According to PBEsol, monoclinic ordered Ta$_{1.5}$Nb$_{0.5}$O$_{5}$ (Pm) ((001)-plane biaxial strain: -1.2%) has an electron effective mass of 0.57 electron masses.

At the PBEsol level, TiTaC2 (R-3m) (+1.6% uniaxial strain along [1-100]) shows a calculated band gap of 0.0 eV.